DFT results

r2SCAN meta-GGA run on V2YBaO6 [P-1, no. 2] finished: maximum atom-resolved spin moment = 1.700 μ_B
DFT (PBEsol) run on In2Te5 [I4/m, no. 87] finished: directionally averaged hole effective mass (harmonic mean) = 0.291 m_e, GH = 15.26 GPa, aggregate Young's modulus Y (VRH) = 36.39 GPa, elastic modulus C11 = 42.36 GPa, elastic modulus C12 = 3.51 GPa
DFT (PBE) run on WMoO6 [P4/n], +1% biaxial strain in the (001) plane (remark: doubtful: the gap is so narrow that the bands may be inverted) finished: me* = 0.23 m_e
PBE+D3(BJ) run on 21R-SiC [R3m], +1.5% uniaxial strain along [0001], other dimensions held finished: directionally averaged hole effective mass (harmonic mean) = 0.725 m_e; vs experimental value: SiC (6H, P63mc): hole mass = 1 m_e (p-type, Hall measurements)
mBJ run on AlGaAsSb [Pmm2, no. 25], +2% axial strain along [100] at fixed cross-section finished: theoretical band-gap energy = 0.8 eV
DFT (PBEsol) run on ZrHf3S8 [Pmm2, no. 25] finished: ρ = 6.189 g cm⁻³, nearest-neighbor distance averaged over all atoms = 2.514 angstrom, a = 4.340 angstrom, b-axis lattice constant = 8.666 angstrom, cell parameter along the c axis = 6.300 angstrom, mean distance between the sulfur site and the 2 closest atoms = 2.517 angstrom
r²SCAN+rVV10 run on Sn4C3Ge [R3m, no. 160] finished: volume per atom = 19 A^3/atom
DFT (PBEsol) run on Al2AsBi [P3m1, no. 156], lattice parameters set to Al2AsSb values finished: theoretical band-gap energy = 0.0 eV
PET-OMat-S (machine-learned potential) run on h-Al2Ti, uniaxial strain ε = -2.4% along [100] finished: elastic strain energy = 3.941 meV per atom, stress along the uniaxial loading direction (positive for tension) = -3.352 GPa
PBE+U run on Sn2FeNaF11 [C2/m, no. 12] finished: formation energy from the elements = -2.8 eV atom⁻¹
DFT (PBE) run on cubic K2SnBr6 [Fm-3m] finished: ΔE relative to P4/mnc = 9.71 meV per atom
DFT (PBEsol) run on MgPbSeTe [R3m, no. 160] finished: a = 4.214 angstrom, cell parameter along the c axis = 21.00 angstrom, ρ = 6.756 g cm⁻³, nearest-neighbor distance averaged over all atoms = 2.909 angstrom
PET-MAD-S 1.6 (machine-learned potential) run on MgZnSe2 [Cm], -1.6% biaxial strain in the (100) plane finished: elastic strain energy = 3.460 meV per atom, mean in-plane normal stress in the tension-positive convention = -1.429 GPa
DFT (PBE) run on CoLiF4 [P21/c, no. 14], uniaxial strain ε = -1% along [100] (remark: not the ground state) finished: theoretical band-gap energy = 0.2 eV
DFT (PBEsol) run on TiZrHf2O8 [Pm, no. 6], under biaxial strain of +3% in the (001) plane finished: elastic strain energy = 10.08 meV per atom, mean in-plane normal stress in the tension-positive convention = 4.770 GPa
B3LYP run on Ti2ZrSr3O9 [P-3m1, no. 164] finished: theoretical band-gap energy = 4.0 eV